Calculated properties

vdW-DF-cx gives 1T-TiS2 (space group P-3m1) a density of states N(E) averaged over approximately EF ± 0.2 eV of 0.183 states/eV per atom and an average Fermi velocity of 2.999 10⁵ m/s.

AM05 predicts that Ti₃TaIn₂ (space group P4/mmm) (external pressure of 10 GPa) has a density of states N(E) averaged over approximately EF ± 0.2 eV of 0.673 states/eV per atom.

rMGGAC predicts that NbPdSi (space group I4mm) has a density of states N(E) averaged over approximately EF ± 0.2 eV of 0.508 states/eV per atom and an average Fermi velocity of 3.804 10⁵ m/s.

PBEsol gives ScB4N5 (space group I-4m2) a density of states N(E) averaged over approximately EF ± 0.2 eV of 0.215 states/eV per atom.

PBEsol predicts that Rh₅Zn (space group P4/mmm) (+0.8% equibiaxial strain in (001)) has a density of states N(E) averaged over approximately EF ± 0.2 eV of 1.251 states/eV per atom, a strain energy of 2.087 meV per atom and a mean in-plane stress σ∥ (positive = tensile) of 2.788 GPa.

r2SCAN gives Ta₃Cr₂ (space group I4/mmm) (in the unit cell of Ta₃Mo₂) a density of states N(E) averaged over approximately EF ± 0.2 eV of 1.294 states/eV per atom.

rev-vdW-DF2 gives RhAl₃ (space group P4/nmm) a density of states N(E) averaged over approximately EF ± 0.2 eV of 0.436 states/eV per atom.

rev-vdW-DF2 gives TiMnTe₄ (space group P3̄m1) (external pressure of 2 GPa) a density of states N(E) averaged over approximately EF ± 0.2 eV of 0.623 states/eV per atom, a near-EF spin polarization of -22.59 % and a largest atomic spin magnetic moment of 2.835 μB.

HSE03 predicts that Mg2Sc2Cu (space group I4/mmm) (-1% uniaxial strain along [100]) has a density of states N(E) averaged over approximately EF ± 0.2 eV of 0.482 states/eV per atom.

In experiments on Ba (Im-3m), the shear modulus is 4.84 GPa, the Young's modulus is 12.8 GPa (A2, 298 K), the C11 is 12.6 GPa (single crystal) and the C12 is 8 GPa (single crystal). PBEsol gives body-centered cubic Ba a density of states N(E) averaged over approximately EF ± 0.2 eV of 1.284 states/eV per atom, an average Fermi velocity of 3.932 10⁵ m/s, an arithmetic mean of the Voigt and Reuss shear moduli of 6.43 GPa, a Hill Young's modulus EH of 15.61 GPa, a C11 of 12.71 GPa and a C12 of 7.26 GPa.

HSEsol predicts that epsilon-TaN (space group P6̄2m) has a density of states N(E) averaged over approximately EF ± 0.2 eV of 0.066 states/eV per atom.

HSE06 gives ScNi2Si (space group P63/mmc) a density of states N(E) averaged over approximately EF ± 0.2 eV of 0.382 states/eV per atom.

HSE06 gives BaPdAlSi₂ (space group I4mm) a density of states N(E) averaged over approximately EF ± 0.2 eV of 0.288 states/eV per atom, an arithmetic mean of the Voigt and Reuss shear moduli of 46.33 GPa, a Hill Young's modulus EH of 115.6 GPa, a C11 of 142.3 GPa, a C12 of 43.31 GPa and a C13 of 47.17 GPa.

rVV10 gives AgAl₄ (space group C2/m) a density of states N(E) averaged over approximately EF ± 0.2 eV of 0.362 states/eV per atom.

r2SCAN gives NbTiMo₄ (space group Cmm2) a density of states N(E) averaged over approximately EF ± 0.2 eV of 0.794 states/eV per atom.

r2SCAN+rVV10 predicts that TiFe₅ (space group F4̄3m) (external pressure of 5 GPa) (remark: doubtful) has a density of states N(E) averaged over approximately EF ± 0.2 eV of 0.404 states/eV per atom, a near-EF spin polarization of -38.82 % and a largest atomic spin magnetic moment of 3.090 μB.

r2SCAN predicts that Ti₄AuInN₂ (space group P6̄m2) has a density of states N(E) averaged over approximately EF ± 0.2 eV of 0.519 states/eV per atom.

PBEsol gives Hf₃TaN₄ (space group Pmm2) (uniaxial ε_[100] = +2.25%, ε⊥ = 0) a density of states N(E) averaged over approximately EF ± 0.2 eV of 0.309 states/eV per atom, a strain energy of 9.641 meV per atom and a uniaxial stress σ (positive in tension) of 12.00 GPa.

LDA gives LaAgAu2 (space group I4/mmm) (on the lattice of LaRhAu2) a density of states N(E) averaged over approximately EF ± 0.2 eV of 0.648 states/eV per atom and an average Fermi velocity of 4.670 10⁵ m/s.

BEEF-vdW gives HfRhAu₂ (space group P4/mmm) a density of states N(E) averaged over approximately EF ± 0.2 eV of 0.944 states/eV per atom, an average Fermi velocity of 2.424 10⁵ m/s, an arithmetic mean of the Voigt and Reuss shear moduli of 42.11 GPa, a Hill Young's modulus EH of 116.2 GPa, a C11 of 211.9 GPa and a C12 of 132.3 GPa.

r2SCAN predicts that Ru₂RhCo (space group P2/m) (remark: doubtful: the average over energy may be far from the value at the Fermi level itself, and can even change the other way) has a density of states N(E) averaged over approximately EF ± 0.2 eV of 1.124 states/eV per atom.

HSE06 gives HfInSn (space group Cmcm) (remark: doubtful: the k-mesh, or the interpolation on it, may be too coarse) a density of states N(E) averaged over approximately EF ± 0.2 eV of 0.413 states/eV per atom.

r2SCAN gives TaO (space group P4/nmm) a density of states N(E) averaged over approximately EF ± 0.2 eV of 0.624 states/eV per atom and an average Fermi velocity of 3.855 10⁵ m/s.

r2SCAN+SOC predicts that ScNi₄Ga (space group Cmmm) has a density of states N(E) averaged over approximately EF ± 0.2 eV of 0.587 states/eV per atom.